Simulation summary

DFT-PBE gives HfMnO₃ (R3c, no. 161) (+1.5% biaxial strain parallel to (0001)) an atomic volume of 12.3 Å3/atom.
DFT-PBEsol gives a nanosheet of SnSb₂Te₄ (remark: without LO-TO splitting) a top zone-centre optical mode of 168 1/cm.
RPBE predicts that ZnCu₂Ni (P4/mmm, no. 123) (+2% biaxial strain parallel to (001)) has a density of states within about 0.2 eV of the Fermi energy of 0.309 states/eV per atom, a mean Fermi velocity ⟨vF⟩ of 6.142 10⁵ m/s, a ΔE vs. the undeformed cell of 4.340 meV atom⁻¹ and a mean in-plane stress (negative in compression) of 2.748 GPa.
DFT-PBEsol gives gold(III) selenide (Fdd2, no. 43) a ΔEf of 0.01 eV atom⁻¹.
SCAN predicts that Sn₃HfO₈ (Cmmm, no. 65) has an average electron effective mass of 0.22 m₀.
PW91 gives W₂TiHfSi₄ (Pmm2, no. 25) (remark: doubtful: it includes the strain energy of another functional's geometry) a ΔEf of -0.21 eV atom⁻¹.
DFT-PBEsol gives WLi₈O₆ (R-3, no. 148) (-3% biaxial strain parallel to (0001)) a cell parameter a of 5.209 Å, a length of lattice vector c of 15.65 Å, a ρ of 4.544 g/cm3, a mean nearest-neighbour distance of 1.871 Å, a min. Li–1NN distance of 1.815 Å and a largest Li–ligand distance in the first coordination shell of 2.530 Å.
DFT-PBEsol gives titanium (Fm-3m, no. 225) (uniaxially strained by +0.8% along [110]) a density of states within about 0.2 eV of the Fermi energy of 1.659 states/eV per atom, a mean Fermi velocity ⟨vF⟩ of 3.535 10⁵ m/s, a ΔE vs. the undeformed cell of 0.186 meV atom⁻¹ and an applied uniaxial stress (σ > 0 for tension) of 0.876 GPa.
WC gives NbTiCrN₃ (P3m1, no. 156) a density of states within about 0.2 eV of the Fermi energy of 0.400 states/eV per atom, a degree of spin polarisation around EF of -8.36 % and a largest local magnetic moment (spin contribution) of 2.088 μ_B.
HSE06@PBE gives Sn₂Ge₂Se₃Te (Pm, no. 6) (uniaxial [010] strain of +1.6%, laterally clamped) a theoretical energy gap of 0.79 eV.
DFT-PBEsol gives Al₂CuLi (Fm-3m, no. 225) (with the lattice vectors of LiPdAl₂) a density of states within about 0.2 eV of the Fermi energy of 0.231 states/eV per atom and a mean Fermi velocity ⟨vF⟩ of 8.918 10⁵ m/s.
DFT (r2SCAN) predicts that AgLiF₂ (R-3m, no. 166) has a hole conductivity effective mass (directional harmonic mean) of 1.047 m₀.
DFT-PBE gives WCuO₃ (Pm-3m, no. 221) a theoretical energy gap of 0.00 eV.
DFT (r2SCAN) gives Mo₂W₂Ge₃Si₅ (Amm2, no. 38) a density of states within about 0.4 eV of the Fermi energy of 0.127 states/eV per atom.
DFT-PBEsol predicts that ordered KCl₀.₅Br₀.₅ (R-3m, no. 166) (-1% biaxial strain parallel to (0001)) has an atomic volume of 32.1 Å3/atom.
hybrid DFT (HSE06) predicts that ordered CdSe₀.₅Te₀.₅ (P4/mmm, no. 123) (at a pressure of 1.5 GPa) has a theoretical energy gap of 0.00 eV.